Simulation summary

| Formula | Space group | Case | Theory | net magnetic moment μ [Bohr magnetons per atom] | measured |
|---|---|---|---|---|---|
| La₃Cr₂N₆ (lanthanum chromium nitride) | I4/mmm | FM | PBEsol | 0.11 | - |
| W-Co-Cu compound W₂Co₃Cu | R3̄m | using the Nb₂Co₃Cu cell parameters | mBEEF | 0.98 | - |
| Fe2PdNi5 | Pbam | - | N12 | 1.11 | - |
| LaCoO₃ (lanthanum cobalt oxide) | Imma | under 6 GPa | WC | 0.23 | LaCoO3 (phase not stated): saturation moment per atom 0.14 μB (epitaxial film under tensile strain) |
| U-Fe-Ga compound UFeGa | P6̄2m | - | PBEsol | 0.15 | - |
| MnSO4 | Cmcm | +4.5% shear strain between [010] and [100] | mBJ | 0.83 | - |
| Sr₂RuSnO₆ (strontium ruthenium tin oxide) | P4/mmm | - | PBEsol | 0.06 | - |
| U₃O₈ (uranium oxide) | Cmmm | initial space group Cmmm | optB86b-vdW+U | 0.18 | - |
| D03 Fe₃Al | - | +2% biaxial strain parallel to (111), zero out-of-plane strain | PBEsol+SOC | 1.49 | unstrained Fe3Al (Fm-3m): saturation moment per atom 1.3 μB |
| Ta4Co7Ag | R-3m | - | r2SCAN+rVV10 | 0.96 | - |
| Fe₃Si₂ (iron silicide) | R3̄m | - | r2SCAN | 1.14 | - |
| TiVS₂Se₂ | P3̄m1 | using the HfVS₂Se₂ cell parameters | rVV10 | 0.17 | - |